* BHN(CH$_3$)$_2$* → N(CH$_3$)$_2$* + BH* on Mo(110): harmonic transition-state theory on optB88-vdW//rev-vdW-DF2 (remark: the same calculation in rev-vdW-DF2 missed its lab check on barriers) 200 °C forward rate constant, log10(k/s⁻¹) -0.6, 300 °C forward rate constant, log10(k/s⁻¹) 1.8, 400 °C forward rate constant, log10(k/s⁻¹) 3.5, log₁₀(k_−1/s⁻¹), reverse step, per site with θ = 1 for each reacting adsorbate, T = 300 °C 4.9